First-principles data

PBEsol gives CaFe2C2 (I4/mmm) (P = 4 GPa) a density of states within about 0.2 eV of the Fermi energy of 0.558 states/eV per atom.
HISS gives Nb2Mo5 (C2/m) (+3% (001) biaxial strain) a density of states within about 0.2 eV of the Fermi energy of 0.418 states/eV per atom, a strain energy Es of 40.31 meV per atom and a mean biaxial stress (tension positive) of 12.66 GPa.
r2SCAN predicts that Nb2W5 (R-3m) (+1% biaxial strain in the (11-20) plane) has a density of states within about 0.2 eV of the Fermi energy of 0.391 states/eV per atom, a strain energy Es of 4.279 meV per atom and a mean biaxial stress (tension positive) of 4.233 GPa.
AM05 gives IrPtNi2Al4 (I4mm) (+1.5% uniaxial deformation along [110]) a density of states within about 0.2 eV of the Fermi energy of 0.460 states/eV per atom.
r²SCAN+D3(BJ)-ATM predicts that Hf4Si2CN (P-3m1) has a density of states within about 0.2 eV of the Fermi energy of 0.328 states/eV per atom.
rev-vdW-DF2 predicts that MoReS4 (P-6m2) has a density of states within about 0.2 eV of the Fermi energy of 0.591 states/eV per atom, a spin polarisation of the electronic states near the Fermi level of 8.94 % and a largest atomic spin magnetic moment of 0.239 Bohr magnetons.
r2SCAN gives CdNbPt2 (P4/mmm) (same cell size and shape as MgNbPt2) a density of states within about 0.2 eV of the Fermi energy of 0.414 states/eV per atom.
r2SCAN predicts that Cs2TaBr6 (Fm-3m) has a density of states within about 0.2 eV of the Fermi energy of 1.165 states/eV per atom, a G_VRH of 6.54 GPa, a Young's modulus (Voigt–Reuss–Hill average) of 16.59 GPa, a c11 of 17.95 GPa, a c12 of 8.90 GPa and a c44 of 8.37 GPa.
OFR2 gives Cr2AuN (Pmmn) (remark: not the ground state; doubtful) a density of states within about 0.2 eV of the Fermi energy of 0.858 states/eV per atom.
r2SCAN predicts that PdCu4Ag (F-43m) (same cell size and shape as PdCu4In) has a density of states within about 0.2 eV of the Fermi energy of 0.382 states/eV per atom.
HSE06 gives Mn4Pt2CuAg (C222) (+1% (001) biaxial strain) a density of states within about 0.2 eV of the Fermi energy of 0.291 states/eV per atom, a spin polarisation of the electronic states near the Fermi level of 0.44 % and a largest atomic spin magnetic moment of 4.307 Bohr magnetons.
vdW-DF predicts that hcp rubidium has a density of states within about 0.2 eV of the Fermi energy of 0.785 states/eV per atom, an avg. Fermi velocity vF of 6.966 10⁵ m/s and an E − E_bcc of 26.33 meV per atom.
MS-B86bl gives ε-Cu3Sn (Pmmn) (+2.4% shear strain between [100] and [010]) a density of states within about 0.2 eV of the Fermi energy of 0.266 states/eV per atom.
PBEsol predicts that HfTaAl (P6_3/mmc) has a density of states within about 0.2 eV of the Fermi energy of 0.372 states/eV per atom, a G_VRH of 78.23 GPa, a Young's modulus (Voigt–Reuss–Hill average) of 200.3 GPa, a c11 of 266.6 GPa, a c12 of 124.7 GPa and a c13 of 59.89 GPa.
PBEsol gives Zr4RuPd (P4/mmm) a density of states within about 0.2 eV of the Fermi energy of 0.798 states/eV per atom.
r²SCAN+D3(BJ) gives Sc5Ag4Zn (P4/mmm) a density of states within about 0.2 eV of the Fermi energy of 0.734 states/eV per atom.